RuMo₂ (space group Fm-3m, No. 225), at 3 GPa by DFT-LDA → density of states N(E) averaged over approximately EF ± 0.2 eV 1.062 states/eV per atom, average vF 4.513 10⁵ m/s
CdPbTe₂ (space group P4/mmm, No. 123), at 1.5 GPa by DFT (PBEsol) → density of states N(E) averaged over approximately EF ± 0.2 eV 0.223 states/eV per atom, average vF 6.126 10⁵ m/s
SnSi₄CGe₄ (space group Imm2, No. 44) by r2SCAN+rVV10 → density of states N(E) averaged over approximately EF ± 0.2 eV 0.085 states/eV per atom
RuHfCa₂O₆ (space group I4/m, No. 87) by DFT-LDA → density of states N(E) averaged over approximately EF ± 0.2 eV 0.297 states/eV per atom, spin polarization near the Fermi level -85.30 %, largest local magnetic moment (spin contribution) 1.325 Bohr magnetons
PtMoZrSe₆ (space group R3, No. 146) by DFT (PBE) → density of states N(E) averaged over approximately EF ± 0.2 eV 0.861 states/eV per atom, largest local magnetic moment (spin contribution) 0.000 Bohr magnetons
ZrCo₂Si₂ (space group I4/mmm, No. 139), -3% biaxial strain in the (110) plane by LDA (VWN) → density of states N(E) averaged over approximately EF ± 0.2 eV 0.593 states/eV per atom
Cs (space group Im-3m), +3% biaxial strain in the (111) plane, other dimensions held by DFT (PBEsol) → density of states N(E) averaged over approximately EF ± 0.2 eV 1.263 states/eV per atom, average vF 5.492 10⁵ m/s, elastic strain energy 1.937 meV atom⁻¹, mean in-plane stress σ∥ (positive = tensile) 0.122 GPa
Lu3ZrP4 (space group Pm-3m) by DFT (r2SCAN) (remark: doubtful) → density of states N(E) averaged over approximately EF ± 0.2 eV 0.172 states/eV per atom
Ge₃Si₂C (space group Imm2, No. 44), at 15 GPa by DFT (PBE) → density of states N(E) averaged over approximately EF ± 0.2 eV 0.110 states/eV per atom
NiC₃P₄ (space group I-42m, No. 121), at 4 GPa by DFT (PBE) (remark: doubtful) → density of states N(E) averaged over approximately EF ± 0.2 eV 0.043 states/eV per atom
MoTaSe₄, atomically thin sheet by rev-vdW-DF2 → density of states N(E) averaged over approximately EF ± 0.2 eV 0.588 states/eV per atom
AgAl (space group P63/mmc) by WC → density of states N(E) averaged over approximately EF ± 0.2 eV 0.309 states/eV per atom, average vF 8.929 10⁵ m/s